{"compound": "sodium yttrium iridium oxide NaYIrO4", "space_group": "Amm2, orthorhombic", "method": "r²SCAN", "E_form [eV/atom]": -2.1}
{"compound": "chromium titanium oxide CrTiO4", "space_group": "P2_1/c, monoclinic", "method": "r2SCAN+U", "E_form [eV/atom]": -2.6}
{"compound": "cadmium beryllium selenide Cd4BeSe5", "space_group": "I-4, tetragonal", "method": "r²SCAN", "E_form [eV/atom]": -0.8}
{"compound": "cesium sodium iridium oxide Cs2Na2IrO4", "space_group": "C2/m, monoclinic", "method": "r²SCAN", "E_form [eV/atom]": -1.4}